DFT results

- CuInO₂ [Pna2₁, no. 33]: SevenNet-0 (machine-learned potential) enthalpy of formation -0.95 eV atom⁻¹